DFT results

| formula | system | method | remark | base-10 logarithm of the forward reaction rate constant in s⁻¹ at 200 °C | base-10 logarithm of the forward reaction rate constant in s⁻¹ at 300 °C | base-10 logarithm of the forward reaction rate constant in s⁻¹ at 400 °C |
|---|---|---|---|---|---|---|
| reaction Rh(acac)(cod)* → Rh(cyclo[CCH2CH2CHCHCH2CH2CH])(acac)* + H* on Rh(211) precovered with 5.6 Al per nm² | 1.78 nm² cell, acac: acetylacetonate, cod: 1,5-cyclooctadiene | harmonic transition-state theory on rev-vdW-DF2 | this method missed its lab check on clean surfaces' barriers; it may split as it lands; may be too fast, as any rise to the separated fragments isn't counted | 8.9 | 9.9 | 10.6 |